First-principles data

isolated neutral Zn–Y atom pair, lowest state found, V(r)/(Z_1Z_2e²/4πε_0r) | scalar-relativistic r2SCAN (remark: not checked against measurements) | ratio of the interatomic potential to the unscreened nuclear Coulomb repulsion at 1.2 Å: 0.00392 | ratio of the interatomic potential to the unscreened nuclear Coulomb repulsion at 1.3 Å: 0.00284 | ratio of the interatomic potential to the unscreened nuclear Coulomb repulsion at 1.4 Å: 0.00207 | ratio of the interatomic potential to the unscreened nuclear Coulomb repulsion at 1.5 Å: 0.00152 | ratio of the interatomic potential to the unscreened nuclear Coulomb repulsion at 1.6 Å: 0.00112 | ratio of the interatomic potential to the unscreened nuclear Coulomb repulsion at 1.8 Å: 0.000596
isolated neutral Cs–Lu atom pair, lowest state found, V(r)/(Z_1Z_2e²/4πε_0r) | scalar-relativistic r2SCAN (remark: not checked against measurements) | ratio of the interatomic potential to the unscreened nuclear Coulomb repulsion at 2.6 Å: 3.6e-05 | ratio of the interatomic potential to the unscreened nuclear Coulomb repulsion at 2.8 Å: 7.5e-06 | ratio of the interatomic potential to the unscreened nuclear Coulomb repulsion at 3 Å: -9.88e-06 | ratio of the interatomic potential to the unscreened nuclear Coulomb repulsion at 3.25 Å: -2.13e-05
isolated neutral P–Ge atom pair, lowest state found, V(r)/(Z_1Z_2e²/4πε_0r) | scalar-relativistic r2SCAN (remark: not checked against measurements) | ratio of the interatomic potential to the unscreened nuclear Coulomb repulsion at 1.1 Å: 0.00754 | ratio of the interatomic potential to the unscreened nuclear Coulomb repulsion at 1.2 Å: 0.00525 | ratio of the interatomic potential to the unscreened nuclear Coulomb repulsion at 1.3 Å: 0.00347 | ratio of the interatomic potential to the unscreened nuclear Coulomb repulsion at 1.4 Å: 0.00209 | ratio of the interatomic potential to the unscreened nuclear Coulomb repulsion at 1.5 Å: 0.00105 | ratio of the interatomic potential to the unscreened nuclear Coulomb repulsion at 1.6 Å: 0.000287
isolated neutral K–Sn atom pair, lowest state found, V(r)/(Z_1Z_2e²/4πε_0r) | scalar-relativistic r2SCAN (remark: not checked against measurements) | ratio of the interatomic potential to the unscreened nuclear Coulomb repulsion at 0.25 Å: 0.180 | ratio of the interatomic potential to the unscreened nuclear Coulomb repulsion at 0.3 Å: 0.144 | ratio of the interatomic potential to the unscreened nuclear Coulomb repulsion at 0.35 Å: 0.113 | ratio of the interatomic potential to the unscreened nuclear Coulomb repulsion at 0.4 Å: 0.0907 | ratio of the interatomic potential to the unscreened nuclear Coulomb repulsion at 0.45 Å: 0.0741 | ratio of the interatomic potential to the unscreened nuclear Coulomb repulsion at 0.5 Å: 0.0616